Calculations on ScHfN (space group P-6m2, #187) (at 10 GPa) with PET-MAD-S 1.6 (machine-learned potential) yield a V/N of 14.3 Å3/atom.

Calculations on a 2D form of platinum dioxide (on the lattice of SnO2) with DFT (LDA) yield a computed direct band gap of 2.060 eV.

With DFT-r2SCAN, we obtain for Al2Ti2O7 (space group C2/c, #15) (+0.75% uniaxial strain along [001]) a lattice constant a of 6.751 Å, a b lattice parameter of 7.926 Å, a c lattice constant of 10.34 Å, a density ρ of 3.329 g cm⁻³, a mean nearest-neighbour distance of 1.788 Å and a minimum first-shell distance around O of 1.757 Å.

Calculations on CoNi3Si2 (space group P-6m2, #187) with PET-OMat-S (machine-learned potential) yield a lowest optical-branch frequency at the BZ center (negative for an imaginary mode) of 83.32 cm⁻¹.

Calculations on carbon ditelluride (space group R-3m, #166) with HSE06+D3 yield a V/N of 40.2 Å3/atom.

Calculations on SrAgGa3 (space group I4mm) with PBEsol+SOC yield a D(E) averaged from about 0.2 eV below to about 0.2 eV above EF of 0.341 states/eV per atom.

With DFT-HSE06, we obtain for PbGe2Br6 (space group C2/m, #12) a computed band gap of 3.01 eV.

With DFT-HSE06, we obtain for Pt4Ag3Sn (space group I4/mmm, #139) a V/N of 16.5 Å3/atom.

With DFT-PBEsol, we obtain for Co2Pt7 (space group P-31m, #162) a lattice constant a of 4.715 Å, a c lattice constant of 6.642 Å, a density ρ of 19.26 g cm⁻³ and a mean nearest-neighbour distance of 2.653 Å.

With rMGGAC, we obtain for Hf2NiSi2 (space group C2/m, #12) a D(E) averaged from about 0.2 eV below to about 0.2 eV above EF of 0.483 states/eV per atom.

Calculations on Sc9Al3N2 (space group P-3m1, #164) (at 12 GPa) with revTPSS (remark: doubtful: the average over energy may be far from the value at the Fermi level itself, and can even change the other way) yield a D(E) averaged from about 0.4 eV below to about 0.4 eV above EF of 0.705 states/eV per atom.

With DFT-HSE06, we obtain for Hg2Ge2PAs3 (space group C2, #5) (C2 order with 42% unlike pairs) (remark: doubtful: it includes the strain energy of another functional's geometry) a relative energy vs. the C2 ordering with 50% heteroatomic pairs of 3.168 meV atom⁻¹.